Compound	Space group	Functional	Remark	Result
CdHgZnTe₃	P3m1, No. 156	MACE-MPA-0 (machine-learned potential)	without LO-TO splitting	top zone-centre optical mode 163 cm⁻¹
Y₆OsO₁₂	R3̄, No. 148	r²SCAN	-	E_f -3.37 eV per atom